DFT results

Q: What does r2SCAN with semicore states give for an O atom (bonded to 3 In at 2.05 to 2.13 Å) in amorphous InGaZnO4 (defect-free, quenched sample 6) (remark: such values missed their lab check; a learned potential made the glass)?
A: The ¹⁷O quadrupolar coupling constant C_Q is 4.41 MHz.